Computed values

* NH2/NH-terminated β-Si3N4(0001) (6.0 and 6.0 nm⁻², respectively), reaction N-SiH(NMe2)2* + NH2 → N-SiH(NMe2)(NMeCH2)* + NH3 (hydrogen abstraction by a radical; following N-H* + SiH(NMe2)3 → N-SiH(NMe2)2* + HNMe2; the grafted Si is bonded to one NH of the surface), 1.50 nm² cell: r2SCAN+rVV10 (remark: charges from the smooth valence density) Bader partial charge q of the C reaction center in the transition state 0.33 e, Bader partial charge q of the H reaction center in the transition state 0.16 e, Bader partial charge q of the N reaction center in the transition state -0.97 e